Computed values

Formula, Case, Functional, Remark, Result
the reaction (CH3)3CN* + O* → CH3C(CH2)(CH3)N* + OH* on Mo(110), -, harmonic transition-state theory on RPBE//rev-vdW-DF2, -, "log10 of the site-normalized forward rate constant in s⁻¹ at unit coverages, 200 °C -5.5; log10 of the site-normalized forward rate constant in s⁻¹ at unit coverages, 300 °C -2.5; log10 of the site-normalized forward rate constant in s⁻¹ at unit coverages, 400 °C -0.3; log10 of the reverse rate constant in s⁻¹ at 300 °C, per site at unit coverages 7.5"
Ru(CH₃)F₄* + H* -> RuF₄* + CH₄* on Ru (0001), -, harmonic transition-state theory on rev-vdW-DF2, this method missed its lab check on barriers, "log10 of the site-normalized forward rate constant in s⁻¹ at unit coverages, 200 °C -2.2; log10 of the site-normalized forward rate constant in s⁻¹ at unit coverages, 300 °C 0.6; log10 of the site-normalized forward rate constant in s⁻¹ at unit coverages, 400 °C 2.5; log10 of the reverse rate constant in s⁻¹ at 300 °C, per site at unit coverages -1.2"
the reaction C2H2* → 2 CH* on Rh(111) precovered with 11.9 O per nm², 1.01 nm² cell, harmonic transition-state theory on rev-vdW-DF2, "this method missed its lab check on clean surfaces' barriers; the layer rearranges into a higher form than its reference, and a lower one may exist", "log10 of the forward rate constant in s⁻¹ at 200 °C -2.2; log10 of the forward rate constant in s⁻¹ at 300 °C 0.5; log10 of the forward rate constant in s⁻¹ at 400 °C 2.4; log10 of the reverse rate constant in s⁻¹ at 300 °C, per site at unit coverages 1.1"